{"compound": "LiMg3MnTe5", "space_group": "C2221", "method": "GGA-PBE", "density [g/cm³]": 3.90, "energy above competing phases [meV/atom]": 87, "cohesive energy [eV/atom]": 2.85, "states at Fermi level [per eV per atom]": 0.43}
{"compound": "LiNdS2", "space_group": "R-3m", "method": "GGA-PBE", "density [g/cm³]": 4.02, "energy above competing phases [meV/atom]": 16}
{"compound": "PdMg2O4", "space_group": "Imma", "method": "GGA-PBE", "density [g/cm³]": 4.61, "energy above competing phases [meV/atom]": -20, "cohesive energy [eV/atom]": 4.48}
{"compound": "Ba2NCl", "space_group": "R-3m", "method": "r²SCAN", "density [g/cm³]": 4.84, "energy above competing phases [meV/atom]": -51, "cohesive energy [eV/atom]": 4.13}
{"compound": "K2BaSrAs2", "space_group": "Pmc21", "method": "r²SCAN+rVV10", "density [g/cm³]": 3.60, "energy above competing phases [meV/atom]": 13, "cohesive energy [eV/atom]": 3.02}
{"compound": "Ti2ThN4", "space_group": "Pbcm", "method": "r²SCAN", "density [g/cm³]": 7.64, "energy above competing phases [meV/atom]": 62, "cohesive energy [eV/atom]": 6.62}
{"compound": "AuPbAgS2", "space_group": "C2/c", "method": "r²SCAN+rVV10", "density [g/cm³]": 8.13, "cohesive energy [eV/atom]": 3.55}
{"compound": "Ca2PbIrO6", "space_group": "P21", "method": "r²SCAN", "density [g/cm³]": 7.19, "energy above competing phases [meV/atom]": 24, "cohesive energy [eV/atom]": 5.06}
{"compound": "PbRbBr3", "space_group": "Pna2_1", "method": "r²SCAN+rVV10", "density [g/cm³]": 4.84, "cohesive energy [eV/atom]": 3.08}
{"compound": "CuLiO2", "space_group": "C2/m", "method": "GGA-PBEsol", "density [g/cm³]": 4.57}
{"compound": "RhEuSi", "space_group": "I4_1md", "method": "r²SCAN", "density [g/cm³]": 7.48, "cohesive energy [eV/atom]": 4.90, "states at Fermi level [per eV per atom]": 1.21}
{"compound": "Heusler SnNbNi2", "method": "GGA-PBE", "density [g/cm³]": 9.17, "energy above competing phases [meV/atom]": 60, "cohesive energy [eV/atom]": 5.12, "states at Fermi level [per eV per atom]": 0.60, "lab value": "density = 9.34 g/cm³ (AlCu2Mn type, powder, X-ray density)"}